Crystal & Case & Functional & Remark & Result \\
\hline
atomic aluminum adsorbed on the Al-terminated (101) surface of Al$_{4}$Ca in the I4/mmm structure & most stable termination, unreconstructed & r²SCAN & not checked against measurements; this ideal face wouldn't be stable in equilibrium & harmonic TST attempt frequency for the [010] hop 41 THz; unstable-mode frequency at the saddle point, [010] hop (magnitude) 0.0 THz \\
Al adatom on Al/Pt-terminated fluorite PtAl2(110) & bulk-truncated surface & r²SCAN & not checked against measurements; this ideal face wouldn't be stable in equilibrium & harmonic TST attempt frequency for the [-110] hop 9.7 THz; unstable-mode frequency at the saddle point, [-110] hop (magnitude) 2.8 THz \\
the Al vacancy on La-terminated C15 Al2La(331) & ideal cut, lowest-energy termination & r²SCAN & not checked against measurements; uses lower magnetic states in which it wasn't relaxed; this ideal face wouldn't be stable in equilibrium & harmonic TST attempt frequency for the [-110] hop 60 THz; unstable-mode frequency at the saddle point, [-110] hop (magnitude) 2.7 THz \\
Si monovacancy on the mixed Si–Zr termination of C49-type ZrSi$_{2}$(001) & bulk-truncated surface & r²SCAN & not checked against measurements; a lower path may exist; this ideal face wouldn't be stable in equilibrium & effective attempt frequency ν* (Vineyard) for migration across [100] 33 THz; magnitude of the imaginary frequency at the saddle point, across [100] 2.6 THz \\
the Zr adatom on Si-terminated CrB-type ZrSi(010) & ideal cut, lowest-energy termination & r²SCAN & not checked against measurements; uses lower magnetic states in which it wasn't relaxed & effective attempt frequency ν* (Vineyard) for migration across [001] 0.13 THz; magnitude of the imaginary frequency at the saddle point, across [001] 0.7 THz \\
Y surface vacancy on CrB-structured YSi(010) with Y termination & most stable termination, unreconstructed & r²SCAN & not checked against measurements; uses lower magnetic states in which it wasn't relaxed; this ideal face wouldn't be stable in equilibrium & harmonic TST attempt frequency for the [001] hop 18 THz; unstable-mode frequency at the saddle point, [001] hop (magnitude) 2.5 THz \\
atomic Ta adsorbed on the Si/Ta-terminated (110) facet of Ta$_{2}$Si (structure type CuAl$_{2}$) & most stable termination, unreconstructed & r²SCAN & not checked against measurements; its lowest form is Ta on Si's site plus Si adatom; this ideal face wouldn't be stable in equilibrium & harmonic TST attempt frequency for the [001] hop 40 THz; unstable-mode frequency at the saddle point, [001] hop (magnitude) 1.9 THz \\
atomic Si adsorbed on the Pd/Si-terminated (10-10) facet of Pd$_{2}$Si (structure type Fe$_{2}$P) & most stable termination, unreconstructed & r²SCAN & not checked against measurements; the vibrations may not be converged with the k-points; the crystal distorts easily, so it may depend on the cell; may be far off, as the crystal is nearly unstable & effective attempt frequency ν* (Vineyard) for migration across [001] 18 THz \\